First-principles data

We ran r2SCAN+D3(BJ) on a P_Se center in monoclinic GeSe2 (space group C2/m, #12) (1 in 24) and found that its a is 11.03 Å, its unit-cell edge length b is 6.130 Å, its unit-cell parameter c is 6.191 Å, its mean distance between the dopant and its 2 nearest neighbours is 2.325 Å and its relative change in volume per atom is -0.780 %.

We ran r2SCAN meta-GGA on a Pt_Pd center (9-fold site) in orthorhombic Ba-Pd-Ga compound BaPd5Ga2 (space group Immm, #71) (1 in 20) and found that its a is 4.035 Å, its unit-cell edge length b is 7.109 Å, its unit-cell parameter c is 10.34 Å, its mean distance between the dopant and its 9 nearest neighbours is 2.804 Å and its relative change in volume per atom is -0.019 %.

When Co substituting for Au in L10 AuCu (space group P4/mmm) (1 in 16) is calculated with r2SCAN meta-GGA (remark: doubtful: the k-mesh, or the interpolation on it, may be too coarse), the a is 2.844 Å and the unit-cell parameter c is 3.556 Å.

When a Sn_Zr center (site 3 of 3) in monoclinic scandium zirconium nitride (ScZr5N6) (space group C2/m, #12) (1 in 15) is calculated with r2SCAN meta-GGA, the a is 5.611 Å, the unit-cell edge length b is 9.715 Å, the unit-cell parameter c is 5.598 Å, the mean distance between the dopant and its 6 nearest neighbours is 2.250 Å and the relative change in volume per atom is 0.433 %.